Calculated properties

Compound, System, Theory, Remark, "E_seg at the most favorable segregation site, relative to a substitutional site in bulk Si (negative if bound) [eV]"
Au substituting for Si at the Σ7 (321)[-111] symmetric tilt grain boundary in diamond-cubic Si, "charge 0, GB area of 1.66 nm² per solute atom", HSE06, not checked against measurements, -1.12